Simulation summary

Within r2SCAN meta-GGA, the (10-11) surface plane of copper zinc scandium oxide CuZnScO3 (R3m) (remark: may be polar) is found to have a γ_surf of 1.2 J/m^2.